Calculated properties

With DFT (PBEsol), we obtain for monoclinic YLa2B10O19 (space group C2) an optical dielectric constant of 3.43, an ionic permittivity of 5.90, an index of refraction of 1.85, an optical anisotropy Δn of 0.067, a sub-bandgap reflectance of 0.089 and an electronic polarizability of 34.6 Å³ per formula unit.
With DFT (r2SCAN), we obtain for orthorhombic BiLuO3 (space group Pnma) an optical dielectric constant of 5.32, an ionic permittivity of 26.8, an index of refraction of 2.31, an optical anisotropy Δn of 0.065, a sub-bandgap reflectance of 0.156 and an electronic polarizability of 10.1 Å³ per formula unit.
Calculations on pseudo-scheelite cesium perrhenate with DFT (r2SCAN) yield an optical dielectric constant of 2.61, an ionic permittivity of 3.43, an index of refraction of 1.61, an optical anisotropy Δn of 0.009, a sub-bandgap reflectance of 0.055 and an electronic polarizability of 10.3 Å³ per formula unit.
Calculations on orthorhombic SnAl2S4 (space group Cccm) with DFT (r2SCAN) (remark: has imaginary modes) yield an optical dielectric constant of 6.68, an index of refraction of 2.59, an optical anisotropy Δn of 0.228, a sub-bandgap reflectance of 0.196, an electronic polarizability of 24.8 Å³ per formula unit and a maximum polar-mode LO frequency ωLO of 512 cm⁻¹.